Crystal, Space group, System, Method, Remark, Result
Na2V2B2O7, P-31c, -, r2SCAN meta-GGA, -, magnetization M 0.00 Bohr magnetons per atom
rhombohedral PdAu, R-3m, under biaxial strain of +1.6% in the (0001) plane, DFT (PBEsol), -, unit-cell edge length a 2.863 Å; unit-cell edge length c 13.51 Å; density ρ 15.76 g/cm3; average nearest-neighbor distance 2.793 Å; minimum first-shell distance around Pd 2.793 Å; distance from palladium to the furthest atom in its first coordination sphere 2.863 Å
tetragonal Re5As4, I4/m, -, AM05, -, density of electronic states g(E) within roughly 0.2 eV on either side of the Fermi level 0.673 states/eV per atom
monoclinic ordered Zn3Ga0.5Al1.5O6, Cm, "(001)-plane biaxial strain: +2%, cell clamped out of plane", DFT (PBEsol), -, hole eff. mass (directional harmonic avg.) 1.176 mₑ; elastic strain energy 9.329 meV per atom; mean in-plane stress (negative in compression) 7.137 GPa
tetragonal CdSnO2, P4/nmm, -, r2SCAN+D3(BJ), -, hole eff. mass (directional harmonic avg.) 0.651 mₑ
rutile VO2, P42/mnm, at 10 GPa, r2SCAN meta-GGA, -, ΔV/V0 -3.464 %
rhombohedral MgS2, R-3m, "[0001], [1-100] shear strain component = +1.5%", PET-OMAD-S (machine-learned potential), -, elastic strain energy 0.357 meV per atom; shear stress σs 0.383 GPa
cubic ordered SnHf0.5Ti0.5O3, Fm-3m, -, DFT (PBE), -, hole eff. mass (directional harmonic avg.) 0.384 mₑ
monoclinic Pt2PdSi, P21/m, -, PET-OMat-S (machine-learned potential), without LO-TO splitting, highest phonon wavenumber at q = 0 (without LO–TO splitting) 383 1/cm
orthorhombic ordered Ca0.5Sr0.5RuO3, Imm2, -, revPBE, -, formation energy from the elements -1.76 eV/atom
BaCaFeH6, F-43m, -, DFT (PBE), -, calculated Eg^dir 1.357 eV
rhombohedral ordered In0.5Ga0.5AlO3, R3, under uniaxial strain of +3% in the [11-20] direction, DFT (PBEsol), -, unit-cell edge length c 13.26 Å; density ρ 5.644 g/cm3; average nearest-neighbor distance 1.916 Å; minimum first-shell distance around Al 1.868 Å; distance from aluminum to the furthest atom in its first coordination sphere 2.038 Å; strain averaged over the two transverse directions -0.803 %